Computed values

RPA@r2SCAN predicts that PtPdAgIn (space group Pmmm) has an enthalpy of formation of -0.41 eV per atom.

LDA gives TiFe$_2$Si$_3$ (space group Cmmm, orthorhombic) an enthalpy of formation of -0.44 eV per atom.

LDA gives Cd$_2$PbSe$_2$Te (space group P3m1, trigonal) an enthalpy of formation of -0.34 eV per atom.

rSCAN gives MgZrHg (space group P4/nmm, tetragonal) an enthalpy of formation of -0.19 eV per atom.

r²SCAN gives V$_2$Pb (space group I4/mmm, tetragonal) (remark: doubtful) an enthalpy of formation of 0.22 eV per atom.

PBEsol predicts that Au$_2$CdPbS$_3$Te (space group Cm, monoclinic) (remark: doubtful: the cell's symmetry or starting geometry may have kept it from a lower structure) has an enthalpy of formation of -0.11 eV per atom.

PBEsol gives NiCu (space group Pm$\bar{3}$m, cubic) an enthalpy of formation of 0.09 eV per atom.

r²SCAN predicts that Ni$_5$CuSb$_2$ (space group R$\bar{3}$m, rhombohedral) has an enthalpy of formation of -0.06 eV per atom.